Calculated properties

CaSnTa2O7 (Imma) was studied in SCAN (remark: doubtful: it includes the strain energy of another functional's geometry), where its mixing energy relative to Ca2Ta2O7 and Sn2Ta2O7 in the Fd-3m structure equals -4.228 meV per atom.